{"compound": "orthorhombic perovskite lanthanum gallium oxide", "system": "native O interstitial", "method": "the study of a defect (r2SCAN, against HSE06's band edges)", "defect formation energy (DFE) with E_F at the center of the band gap, under defect-favoring growth conditions [eV]": 3.09, "midgap interstitial formation energy E_form relative to the elemental phase [eV]": 1.99}
{"compound": "MgGa2GeN4", "space_group": "I-42m", "system": "interstitial Au", "method": "the study of a defect (r2SCAN, against HSE06's band edges)", "defect formation energy (DFE) with E_F at the center of the band gap, under defect-favoring growth conditions [eV]": 5.60, "midgap interstitial formation energy E_form relative to the elemental phase [eV]": 5.26}
{"compound": "rock-salt MgS", "space_group": "Fm-3m", "system": "Li on Mg's site", "method": "the study of a defect (r2SCAN, against HSE06's band edges, with one trapped carrier's self-interaction removed)", "defect formation energy (DFE) with E_F at the center of the band gap, under defect-favoring growth conditions [eV]": -0.43}
{"compound": "monoclinic Hg2MgTe3", "space_group": "Cc", "system": "interstitial Li atom", "method": "the study of a defect (r2SCAN+rVV10, against HSE06's band edges)", "defect formation energy (DFE) with E_F at the center of the band gap, under defect-favoring growth conditions [eV]": 0.17, "midgap interstitial formation energy E_form relative to the elemental phase [eV]": -1.44}
{"compound": "cubic HgMg3Te4", "space_group": "P-43m", "system": "interstitial H atom", "method": "the study of a defect (r2SCAN+rVV10, against HSE06's band edges)", "defect formation energy (DFE) with E_F at the center of the band gap, under defect-favoring growth conditions [eV]": 1.55}
{"compound": "cubic lanthanum gallium garnet", "space_group": "Ia-3d", "system": "Be substituting for Ga", "method": "the study of a defect (r2SCAN, against HSE06's band edges, with one trapped carrier's self-interaction removed)", "defect formation energy (DFE) with E_F at the center of the band gap, under defect-favoring growth conditions [eV]": 1.35}
{"compound": "6H-carborundum", "space_group": "P6_3mc", "system": "Cr substituting for Si", "method": "the study of a defect (r2SCAN, against HSE06's band edges)", "defect formation energy (DFE) with E_F at the center of the band gap, under defect-favoring growth conditions [eV]": 1.84, "formation energy of the defect on its preferred site (Fermi level at midgap, most favourable chemical potentials) [eV]": 1.82}
{"compound": "tetragonal BiGa2P", "space_group": "I-42d", "system": "Mg substituting for Ga", "method": "the study of a defect (r2SCAN, against HSE06's band edges)", "defect formation energy (DFE) with E_F at the center of the band gap, under defect-favoring growth conditions [eV]": 0.66}
{"compound": "orthorhombic N8Si5Sr2", "space_group": "Pmn2_1", "system": "interstitial Li atom", "method": "the study of a defect (r2SCAN, against HSE06's band edges)", "defect formation energy (DFE) with E_F at the center of the band gap, under defect-favoring growth conditions [eV]": 1.21, "midgap interstitial formation energy E_form relative to the elemental phase [eV]": 0.53}
{"compound": "cubic barium zirconium oxide", "space_group": "Pm-3m", "system": "interstitial Li atom", "method": "the study of a defect (r2SCAN, against HSE06's band edges)", "defect formation energy (DFE) with E_F at the center of the band gap, under defect-favoring growth conditions [eV]": -0.42, "formation energy of interstitial Li at mid-gap, referenced to elemental Li [eV]": -0.42}
{"compound": "zinc-blende indium monophosphide", "system": "Cu substituting for In", "method": "the study of a defect (r2SCAN+rVV10, against HSE06's band edges)", "defect formation energy (DFE) with E_F at the center of the band gap, under defect-favoring growth conditions [eV]": 1.50}
{"compound": "hexagonal tungsten(IV) selenide", "space_group": "P6_3/mmc", "system": "interstitial Co atom", "method": "the study of a defect (r2SCAN+rVV10, against HSE06's band edges)", "defect formation energy (DFE) with E_F at the center of the band gap, under defect-favoring growth conditions [eV]": 2.13, "midgap interstitial formation energy E_form relative to the elemental phase [eV]": 2.13}
{"compound": "trigonal As2Bi4Se3", "space_group": "P-3m1", "system": "Mg substituting for Bi", "method": "the study of a defect (r2SCAN+rVV10, against HSE06's band edges)", "defect formation energy (DFE) with E_F at the center of the band gap, under defect-favoring growth conditions [eV]": 0.83}
{"compound": "orthorhombic AlGaO4Zn", "space_group": "Imma", "system": "N substituting for O", "method": "the study of a defect (r2SCAN, against HSE06's band edges)", "defect formation energy (DFE) with E_F at the center of the band gap, under defect-favoring growth conditions [eV]": 2.58}
{"compound": "cubic CdMg3Se4", "space_group": "P-43m", "system": "Ag substituting for Mg", "method": "the study of a defect (r2SCAN+rVV10, against HSE06's band edges, with one trapped carrier's self-interaction removed)", "defect formation energy (DFE) with E_F at the center of the band gap, under defect-favoring growth conditions [eV]": 0.62}
{"compound": "olivine dimagnesium silicate", "system": "Tl substituting for Mg", "method": "the study of a defect (r2SCAN, against HSE06's band edges)", "defect formation energy (DFE) with E_F at the center of the band gap, under defect-favoring growth conditions [eV]": 1.87}
{"compound": "monoclinic O8Pb2Ti3", "space_group": "C2/m", "system": "interstitial Cu atom", "method": "the study of a defect (r2SCAN+rVV10, against HSE06's band edges)", "defect formation energy (DFE) with E_F at the center of the band gap, under defect-favoring growth conditions [eV]": 1.06, "midgap interstitial formation energy E_form relative to the elemental phase [eV]": 1.06}
{"compound": "Bi2Se2S", "space_group": "Pnma", "system": "Cl on S's site", "method": "the study of a defect (r2SCAN+rVV10, against HSE06's band edges)", "defect formation energy (DFE) with E_F at the center of the band gap, under defect-favoring growth conditions [eV]": -0.26}
{"compound": "Sc2S3", "space_group": "Fddd", "system": "Co on Sc's site", "method": "the study of a defect (r2SCAN, against HSE06's band edges, with one trapped carrier's self-interaction removed)", "defect formation energy (DFE) with E_F at the center of the band gap, under defect-favoring growth conditions [eV]": 1.13, "formation energy of the defect on its preferred site (Fermi level at midgap, most favourable chemical potentials) [eV]": 1.13}
{"compound": "tetragonal As4Be2SiSn", "space_group": "I-4", "system": "Pd substituting for Si", "method": "the study of a defect (r2SCAN, against HSE06's band edges)", "defect formation energy (DFE) with E_F at the center of the band gap, under defect-favoring growth conditions [eV]": 1.92, "formation energy of the defect on its preferred site (Fermi level at midgap, most favourable chemical potentials) [eV]": 1.92}
{"compound": "orthorhombic disilicon dinitride oxide", "space_group": "Cmc2_1", "system": "interstitial Co atom", "method": "the study of a defect (r2SCAN, against HSE06's band edges)", "defect formation energy (DFE) with E_F at the center of the band gap, under defect-favoring growth conditions [eV]": 3.22, "midgap interstitial formation energy E_form relative to the elemental phase [eV]": 3.22}
{"compound": "orthorhombic GeO8Sn3", "space_group": "Immm", "system": "F substituting for O", "method": "the study of a defect (r2SCAN, against HSE06's band edges)", "defect formation energy (DFE) with E_F at the center of the band gap, under defect-favoring growth conditions [eV]": -1.03}
{"compound": "alacranite (As8S9)", "space_group": "P2/c", "system": "interstitial Cl", "method": "the study of a defect (r2SCAN+rVV10, against HSE06's band edges)", "defect formation energy (DFE) with E_F at the center of the band gap, under defect-favoring growth conditions [eV]": 0.84, "midgap interstitial formation energy E_form relative to the elemental phase [eV]": -0.36}
{"compound": "Ba7SrTi8O24", "space_group": "I4mm", "system": "Mn on Ti's site", "method": "the study of a defect (r2SCAN, against HSE06's band edges)", "defect formation energy (DFE) with E_F at the center of the band gap, under defect-favoring growth conditions [eV]": 0.42}
{"compound": "tetragonal Ag2BeS4Si", "space_group": "I-4", "system": "interstitial Co atom", "method": "the study of a defect (r2SCAN, against HSE06's band edges)", "defect formation energy (DFE) with E_F at the center of the band gap, under defect-favoring growth conditions [eV]": 2.39, "midgap interstitial formation energy E_form relative to the elemental phase [eV]": 1.89}
{"compound": "wurtzite gallium mononitride", "space_group": "P6_3mc", "system": "Zn substituting for Ga", "method": "the study of a defect (r2SCAN, against HSE06's band edges, with one trapped carrier's self-interaction removed)", "defect formation energy (DFE) with E_F at the center of the band gap, under defect-favoring growth conditions [eV]": 1.54}
{"compound": "orthorhombic O12Ti3W2", "space_group": "Pbcn", "system": "interstitial Mg atom", "method": "the study of a defect (r2SCAN, against HSE06's band edges, with one trapped carrier's self-interaction removed)", "defect formation energy (DFE) with E_F at the center of the band gap, under defect-favoring growth conditions [eV]": -1.21, "midgap interstitial formation energy E_form relative to the elemental phase [eV]": -5.60}
{"compound": "CaGeO3 perovskite", "space_group": "Pnma", "system": "interstitial Zn", "method": "the study of a defect (r2SCAN, against HSE06's band edges, with one trapped carrier's self-interaction removed)", "defect formation energy (DFE) with E_F at the center of the band gap, under defect-favoring growth conditions [eV]": 3.34, "midgap interstitial formation energy E_form relative to the elemental phase [eV]": 2.85}
{"compound": "Ag2ZnIn2S5", "space_group": "Cm", "system": "interstitial H", "method": "the study of a defect (r2SCAN, against HSE06's band edges)", "defect formation energy (DFE) with E_F at the center of the band gap, under defect-favoring growth conditions [eV]": 0.93}
{"compound": "trigonal Bi4GeSe7", "space_group": "P-3m1", "system": "interstitial P atom", "method": "the study of a defect (r2SCAN+rVV10, against HSE06's band edges)", "defect formation energy (DFE) with E_F at the center of the band gap, under defect-favoring growth conditions [eV]": 1.23, "midgap interstitial formation energy E_form relative to the elemental phase [eV]": 1.20}
{"compound": "triclinic AgInS5Zn3", "space_group": "P1", "system": "interstitial Al atom", "method": "the study of a defect (r2SCAN, against HSE06's band edges)", "defect formation energy (DFE) with E_F at the center of the band gap, under defect-favoring growth conditions [eV]": 3.49, "midgap interstitial formation energy E_form relative to the elemental phase [eV]": 1.22}
{"compound": "Ru2Si3", "space_group": "Pbcn", "system": "interstitial C", "method": "the study of a defect (r2SCAN, against HSE06's band edges)", "defect formation energy (DFE) with E_F at the center of the band gap, under defect-favoring growth conditions [eV]": 3.50, "midgap interstitial formation energy E_form relative to the elemental phase [eV]": 3.38}